We ran rev-vdW-DF2 on a 2D slab of Pb3SiC2 [P3m1] (1 ML) (remark: doubtful) and found that its E_vac − EF is 4.7 eV.

We ran WC on the Fe5Co4Ni (110) surface [P4/mmm] (4.0 Å slab) and found that its E_vac − EF is 4.6 eV.

When a slab cut parallel to the (0001) plane of Fe3Sn (≈8 Å thick, Sn → Ga substitution at the outermost Sn sites) is calculated with r2SCAN, the E_vac − EF is 4.7 eV.

When the CoFe (010) surface [Cmmm] (6.0 Å slab) is calculated with PBEsol, the E_vac − EF is 5.1 eV.

We ran rSCAN on a (001) film of FeCo3 (about 8 Å thick ({111} on the underlying cubic axes)) and found that its E_vac − EF is 5.3 eV.

When the CoPtNi (010) surface [Imm2] (7.3 Å slab) is calculated with vdW-DF-cx, the E_vac − EF is 4.8 eV.

We ran PBE on the monoclinic nickel diphosphide (001) surface (12.1 Å slab) and found that its E_vac − EF is 4.9 eV.

We ran PBE on the oP10-iron tetraboride (010) surface (10.5 Å slab) (remark: doubtful) and found that its E_vac − EF is 5.8 eV.